compound	case	functional	remark	effective coordination number in cation layer 7 (counted from the polarization's positive face)	effective coordination number in cation layer 8 (counted from the polarization's positive face)
a free-standing (011) film of 8 cation layers cut from polar orthorhombic (Pca21) Hf0.5Zr0.5O2	polar axis c, Hf and Zr in alternate planes, at -1.5% biaxial strain, with 1 × (OH⁻ added on the positive face and H⁺ added on the negative face) per 36 Å² cell	r2SCAN+rVV10	not checked against measurements	6.9	5.3
free-standing (001) slab of polar orthorhombic (Pca21) ZrO2 with 8 cation layers	polar axis c, each side gains 2 H2O for every 27 Å² cell, face names follow the film's polarization when cut	r2SCAN+rVV10	not checked against measurements; the film left that phase as it relaxed, and what it became depends on the search	6.7	6.7
free-standing (011) slab of polar orthorhombic (Pca21) HfO2 with 8 cation layers	polar axis along c, 3 NH3 adsorbed on each surface per 37 Å² cell	r2SCAN+rVV10	not checked against measurements	6.6	6.8